crystal, symmetry, case, theory, remark, lowest stable charge [e]
α-Si3N4, P31c, "Y on Si's site, on the 6c site with 4 N neighbours at a mean 1.74 Å", HSE06 hybrid DFT, a charge may not be stable; the carriers may be the host's own; not checked against measurements, -5